Task: estimate the HSE06 result for a Ga dopant on an Al site (GaAl) in CNAS (Ca3Al3Si2NbO14) (1 in 6).
Answer: energy of substitution 3.0 eV

Q: What does r2SCAN give for a Re dopant on a Ga site (ReGa) in hexagonal YGaO3 [P63cm, hexagonal] (1 in 6)?
A: The M_tot per cell is 4 Bohr magnetons.

Q: What does HSE06 give for a (0 1 0)-oriented surface of monoclinic AuCuF6 [P21/c, monoclinic] (8.3 Å film) (remark: doubtful: it includes the strain energy of another functional's geometry)?
A: The surface energy γ is 0.0 J m-2.

Task: estimate the vdW-DF result for monoclinic Sr2AuCu [P21/m, monoclinic].
Answer: formation enthalpy -0.6 eV per atom